- cubic O<sub>3</sub>Y<sub>2</sub> (Ia-3, cubic), Y vacancy defect, charge +1, spin 1, on the Y site with 6 O at a mean 2.28 Å, about C1 symmetry, nucleus: Y with 6 O at 2.17 to 2.40 Å, 2.4 Å from the atom with the most spin: DFT-HSE06 (remark: the state is in doubt; the isotropic part lacks core polarization) principal ⁸⁹Y hyperfine value (smallest in size) 1.24 MHz, principal ⁸⁹Y hyperfine value (middle in size) 2.05 MHz, principal ⁸⁹Y hyperfine value (largest in size) 2.20 MHz
- bare W(110) surface, tetrakis(ethylmethylamido)hafnium adsorbed on a full inhibitor layer of butanethiol (bound by BuSH → C4H9* + S* + ½ H2; 2.7 per nm²), less one molecule per cell,, 1.48 nm² of surface per supercell: transition-state theory on r2SCAN+rVV10 (remark: not checked against measurements; with estimated vibrations) Arrhenius activation energy of molecular desorption (250 °C) 1.15 eV, log10 of the prefactor of molecular desorption in s⁻¹ (250 °C) 20.4, log10 of the rate constant of molecular desorption in s⁻¹ (150 °C) 6.7, log10 of the rate constant of molecular desorption in s⁻¹ (250 °C) 9.3, log10 of the rate constant of molecular desorption in s⁻¹ (350 °C) 11.1
- pre-reaction complex of the gas-phase insertion MoOCl<sub>4</sub> + SiH<sub>2</sub> → MoO(SiH<sub>2</sub>Cl)Cl<sub>3</sub>, singlet spin state: PBE0-D3(BJ)//ωB97X-D3(BJ) (remark: not checked against measurements) enthalpy at 298 K relative to the separated reactants -109.6 kJ/mol
- hydroxyl-terminated α-Al<sub>2</sub>O<sub>3</sub>(0001) at a bridging OH coverage of 15.3 nm⁻², Zr atom (bonded to 4 F, and to 3 O of the surface) of intact adsorbed ZrF4, coverage 0.73 × 10¹⁴ cm⁻²: r2SCAN ΔSCF on r2SCAN+rVV10 geometries (remark: its lab check passed, but had no case like this; its calibration, in a metal, may not carry over; less sure for a transition metal in a compound) core-level Zr 3d5/2 binding energy (from the vacuum level of the adsorbate-free surface, calibrated to one measured line) 186.49 eV
- isolated neutral Ru–Cd diatomic system, head-on approach along the lowest potential curve found, at the stated c.m. energy: scalar-relativistic r2SCAN (remark: not checked against measurements) distance of closest approach (at 1 eV) 2.141 Å, distance of closest approach (at 3 eV) 1.969 Å, distance of closest approach (at 10 eV) 1.733 Å, distance of closest approach (at 30 eV) 1.480 Å, distance of closest approach (at 100 eV) 1.189 Å, distance of closest approach (at 300 eV) 0.934 Å
- a-InGaZnO<sub>4</sub> (cooling rate 3 K/ps), In atom (with a share of the trapped electrons; neighbours O at 2.06, 2.12, 2.46 and 2.51 Å; nearest metal In at 2.96 Å; 1.78 Å from the defect) at an O vacancy (charge 0; the missing O was bonded to 2 In and 1 Zn; nearest metals In at 1.8 Å, In at 1.9 Å, Zn at 2.0 Å, Ga at 3.0 Å and Zn at 3.4 Å): DFT-r2SCAN (remark: such values missed their lab check, which had only other elements; a learned potential made the glass; the sign means little, as η is near 1) quadrupole coupling C_Q of ¹¹⁵In 333 MHz, field-gradient asymmetry η 0.94
- amorphous In-Zn oxide (In:Zn = 1:1), O atom (bonded to 1 In and 3 Zn; 3.94 Å from the defect) at an O vacancy holding two H (charge 0; as two H on metals; the missing O was bonded to 4 In; nearest metals In at 2.1 Å, In at 2.2 Å, In at 2.2 Å, In at 2.3 Å and Zn at 3.5 Å): LAK on r2SCAN geometries (remark: such values missed their lab check; a learned potential made the glass) quadrupole coupling C_Q of ¹⁷O 1.00 MHz
- gas-phase reaction WOF4(NMe3) → WOF4 + NMe3: PBE0-D3(BJ) (remark: this method missed its lab check) bond dissociation enthalpy at 298 K 101.6 kJ/mol, reaction entropy at 298 K and 1 bar 162 J/(mol K)
- SiO<sub>2</sub>(101) (α-cristobalite, OSiMe3: 2.4 nm⁻², OH: 2.4 nm⁻²), C atom (in C3H6O2; bonded to 3 H and C) of reacted EtCOOH (turned into C4H9O2 (with CH3 from the slab, on Si)), coverage 0.61 × 10¹⁴ cm⁻²: r2SCAN ΔSCF on r2SCAN+rVV10 geometries (remark: its lab check passed, but had no case like this; one of several forms of this termination; other products may be lower) core-level C 1s binding energy (from the vacuum level of the adsorbate-free surface, calibrated to one measured line) 289.16 eV
- Co (P6<sub>3</sub>/mmc, hexagonal), cleavage along a (0001) plane doped with Ni at Co sites, Ni coverage 4.78 atoms nm⁻² or 1 per 4 primitive 1×1 cells, no net cell charge, cleavage through a 1.98 Å interlayer gap: RPBE on rescaled PBEsol geometries (remark: not checked against measurements) relaxed work of separation (both faces together) 3.75 J/m²
- gaseous BEtCl, name: chloro(ethyl)boron: CCSD(T)//ωB97X-D3(BJ) adiabatic ionization energy 6.60 eV
- hydrogen-terminated germanium (110) with one Ge-H bond per top-layer atom, etch step (*Ge)(*GeH)2GeH + HBr(g) → (*Ge)(*GeH)2GeBr + H2(g) (HBr replacing H), simulation box with 1.36 nm² in-plane area: transition-state theory on r2SCAN+rVV10 (remark: this method missed its lab check on barriers) log10 of the rate of crossing the barrier in s⁻¹ (from the gas at 1 Torr, per free site, 25 °C) -13.3, log10 of the rate of crossing the barrier in s⁻¹ (from the gas at 1 Torr, per free site, 250 °C) -6.1, log10 of the rate of crossing the barrier in s⁻¹ (from the gas at 1 Torr, per free site, 600 °C) -2.2, log10 of the rate constant of crossing the barrier in s⁻¹ (from the adsorbed state, 25 °C) -6.2, log10 of the rate constant of crossing the barrier in s⁻¹ (from the adsorbed state, 250 °C) 1.9
- gaseous SO2I2⁺, doublet, in loosely held pieces, cation of: diiododioxosulfur: ωB97X-D3(BJ) shortest S-O distance 1.425 Å, shortest S-I distance 3.730 Å
- isolated neutral Si–Si atom pair, zero of energy at infinitely separated atoms, lowest electronic state obtained: scalar-relativistic MP2 (remark: not checked against measurements) interaction energy (1.5 Å apart) 4.297 eV, interaction energy (1.6 Å apart) 1.375 eV, interaction energy (1.8 Å apart) -1.670 eV, interaction energy (2 Å apart) -2.873 eV
- Zn-Sn co-doped wurtzite GaN with 4.17% Zn and 4.17% Sn on the cation sites, 0 GPa, Ga<sub>44</sub>Zn<sub>2</sub>Sn<sub>2</sub>N<sub>48</sub> quasirandom supercell, single configuration, one polar domain: DFT (LDA) (remark: not checked against measurements) piezoelectric constant e33 0.85 C/m², piezoelectric constant e31 -0.48 C/m², piezoelectric constant e15 -0.33 C/m², piezoelectric constant e31,f of a clamped film -0.70 C/m²
- NiSi<sub>2</sub> (Fm-3m, cubic), Ni randomly substituted for Si, Si-site fraction 4%, overall site fraction 2.9/100: r2SCAN on PBEsol geometries rough share of the projected density of states at the Fermi level (on Ni) 71 %, rough share of the projected density of states at the Fermi level (on Si) 29 %
- gaseous SiCl2(thf), name: dichloro(tetrahydrofuran)silicon: ωB97M-V//ωB97X-D3(BJ) Si 3p share of the extra electron's orbital in the fragmented anion 84 %, Cl 3p share of the extra electron's orbital in the fragmented anion 13 %, root-mean-square radius of the extra electron's orbital in the fragmented anion 1.9 Å
- pristine TiN(100), reaction C5H13O2Si* → C3H7* + C2H6O2Si* at a full inhibitor layer of trimethoxy(propyl)silane (bound by Si(nPr)(OMe)3 → SiC5H13O2* + CH3O*; 1.7 per nm²), 1.78 nm² of surface per supercell: r2SCAN+rVV10 (remark: this method missed its lab check on layers' densities and losses; the products may lie far above their lowest places) reaction energy (to the adsorbed products) 1.60 eV
- Al<sub>2</sub>MgO<sub>4</sub> (Fd-3m, cubic), decohesion between adjacent (311) planes, spinel structure, a cut that shares one atomic plane's atoms between the two sides, with O outermost on both sides: r2SCAN+rVV10 on r2SCAN geometries (remark: not checked against measurements; may depend on the slab's thickness; this cut was chosen for its relaxed work, and a flat one may break fewer bonds) rigid work of separation (both faces together, unrelaxed) 6.14 J/m²
- isolated neutral H–Ni diatomic system, most stable electronic state found, plus sign indicates excess positive charge on the Ni side: scalar-relativistic r2SCAN dipole moment (0.6 Å apart) 1.20 D, dipole moment (0.7 Å apart) 1.32 D, dipole moment (0.8 Å apart) 1.43 D, dipole moment (0.9 Å apart) 1.55 D, dipole moment (1 Å apart) 1.65 D, dipole moment (1.1 Å apart) 1.75 D
- amorphous Ga-Zn oxide (Ga:Zn = 2:1), Zn atom (bonded to 4 O; 3.00 Å from the defect) at an O vacancy holding one H (charge -1; as H on metal; the missing O was bonded to 3 Ga; nearest metals Ga at 1.8 Å, Ga at 2.4 Å, Ga at 2.5 Å, Ga at 2.6 Å and Zn at 3.0 Å): DFT-r2SCAN (remark: not checked against measurements; a learned potential made the glass; metals trap two of the electrons, and in HSE06 such forms are almost never as stable as charge +1; without the cell's charged background, about 0.2 eV higher per unit of positive charge; with the core hole its sign may differ) initial-state Zn 1s binding-energy shift (relative to its element's mean in the defect-free film) 0.02 eV, initial-state Zn 1s binding-energy shift (relative to the same atom without the defect) 0.23 eV
- bare Ir(111) surface, reaction MoO2Cl2 → MoO2Cl* + Cl*, 1.02 nm² of surface per supercell: RPBE//r2SCAN+rVV10 (remark: r2SCAN+rVV10 missed its lab check on barriers; a higher saddle may lie on the way) transition-state energy (relative to the separated reactants) -0.23 eV, largest barrier from a minimum on the path itself 0.01 eV
- reactant adduct in the vapor-phase ligand-exchange step IrF<sub>6</sub> + AlH<sub>3</sub> → IrHF<sub>5</sub> + AlH<sub>2</sub>F, spin quartet: ωB97M-V//ωB97X-D3(BJ) (remark: not checked against measurements; a structure keeps a stray imaginary mode; strong spin-orbit coupling is left out) enthalpy at 298 K relative to the separated reactants -232.9 kJ/mol
- Al-doped rutile TiO<sub>2</sub> with 2 Al replacing Ti and 1 O vacancy per 16 formula units, lowest arrangement found, (110) film strained 50% of the way to the lattice of MoO2, space group Cm: DFT (LDA) (remark: not checked against measurements; the rutile cell can't hold a distortion that may lower it; for one orientation of the dopants) strain energy relative to the stress-free cell 45.0 meV per formula unit, mean in-plane stress (positive if tensile) 0.5 GPa, strain imposed on the film's plane through the basal lattice constant (positive if tensile) 3.07 %, strain imposed on the film's plane through lattice constant c (positive if tensile) -2.65 %